Sc6CdB2Sb in P4/mmm, +3.6% uniaxial strain along [001], other dimensions held by PET-OMAD-S (machine-learned potential) => energy relative to the unstrained cell 12.81 meV/atom, uniaxial stress, positive in tension 5.662 GPa
tetragonal Al4CuNi in P4/mmm by MACE-MPA-0 (machine-learned potential) => lowest optical phonon at the zone centre (negative if imaginary) 90.61 cm⁻¹
MgZnSi2O6 in Cm, +1.5% biaxial strain in the (100) plane by rigid-ion Morse (force field) => volume 10.1 Å³/atom
Sb4Se3Te3 in C2/m, +3% shear strain between [010] and [100] by rev-vdW-DF2 => energy relative to the unstrained cell 1.821 meV/atom, shear stress 0.642 GPa
rhombohedral NiO in R-3m by PBE+U => largest spin moment on one atom 1.764 μB; vs expt.: ordered moment = 2 μB (rhombohedral, for Ni, neutron diffraction)
Hf2Ta5C7 in I4/mmm, +2% uniaxial strain along [110] by GGA-PBE => mean transverse strain -0.286 %
Na3As-type Rb3Sb by HSE06@PBE => calculated band gap 0.63 eV; vs expt.: Rb3Sb (β, Fm-3m): band gap = 1.0 eV
Sr2AlNbO6 in P4/mmm by GGA-PBEsol (remark: doubtful) => hole mass (harmonic mean over directions) 1.240 m_e
trigonal Si8Ge3C3Sn2 in P3m1, +2% uniaxial strain along [0001] by r2SCAN meta-GGA => density of states within about 0.4 eV of the Fermi level 0.186 states/eV per atom, energy relative to the unstrained cell 4.874 meV/atom, uniaxial stress, positive in tension 4.021 GPa
CuAu-ordered InGaP2, at 1.5 GPa by GGA-PBE => calculated band gap 1.02 eV; vs expt.: InGaP2 (phase not stated): band gap = 1.83 eV (p-type layer in tandem cell)
hexagonal In2Ni3Pd in P-6m2 by GGA-PBE => density of states within about 0.2 eV of the Fermi level 0.938 states/eV per atom
orthorhombic AlB2N2P in Amm2 by rVV10 => calculated smallest direct gap 1.051 eV